Calculated properties

Task: estimate the SCAN result for Mn4GaAl intermetallic (Cmmm) (remark: doubtful: it includes the strain energy of another functional's geometry).
Answer: formation energy -0.01 eV per atom

Q: What does optB88-vdW give for In5Ga3As8 (indium gallium arsenide) (Pmm2) (Pmm2 ordered phase, 38% dissimilar pairs) (remark: doubtful: it includes the strain energy of another functional's geometry)?
A: The formation energy is -0.25 eV per atom.

Q: What does LDA give for SnTiSe4 (tin titanium selenide) (C2/m) (remark: doubtful: it includes the strain energy of another functional's geometry)?
A: The formation energy is -0.66 eV per atom.

Task: estimate the PBEsol result for Sr3Cd4Si2 (strontium cadmium silicide) (C2/m).
Answer: formation energy -0.35 eV per atom

Q: What does LDA give for Ni2In intermetallic (P-3m1) (remark: doubtful: it includes the strain energy of another functional's geometry)?
A: The formation energy is -0.03 eV per atom.

Task: estimate the MACE-MPA-0 (machine-learned potential) result for Sc6GaAl intermetallic (P-6m2).
Answer: formation energy -0.31 eV per atom

Q: What does r2SCAN+rVV10 give for MnNiCl6 (P-31m)?
A: The formation energy is -1.12 eV per atom.

Q: What does MS1 give for Ag2S3 (silver sulfide) (Fdd2) (remark: doubtful: it relaxed to a cell whose proportions differ from the given one's by over 8%)?
A: The formation energy is 0.05 eV per atom.